Formula; Space group; Case; Method; Remark; Mean electron mass [electron masses]
Hg₂GeSiP₄; I4̄; -; LDA; doubtful; 0.08
PdSeO₃ (palladium(II) selenite); C2/m; ultrathin sheet, number of layers: 3; r²SCAN+rVV10; -; 1.16
NaAgC2; P4/mmm; -; r²SCAN; -; 0.36
OsTaSb; F4̄3m; -; GGA-PBEsol; -; 0.31